Computed values

According to a collision-limit estimate on r2SCAN-D4//PBE0-D3(BJ), the gas-phase reaction TiCl3(NHMe) → TiCl3 + NHMe (remark: not checked against measurements) has a maximum possible log10 k∞ at 200 °C, k∞ in s⁻¹ of -17.0, a maximum possible log10 k∞ at 300 °C, k∞ in s⁻¹ of -10.8 and a maximum possible log10 k∞ at 400 °C, k∞ in s⁻¹ of -6.5. At the a collision-limit estimate on CCSD(T)//PBE0-D3(BJ) level, the gas-phase reaction SnMe3(NCO) → SnMe3 + NCO (remark: not checked against measurements) shows a maximum possible log10 k∞ at 200 °C, k∞ in s⁻¹ of -27.4, a maximum possible log10 k∞ at 300 °C, k∞ in s⁻¹ of -19.5 and a maximum possible log10 k∞ at 400 °C, k∞ in s⁻¹ of -14.0.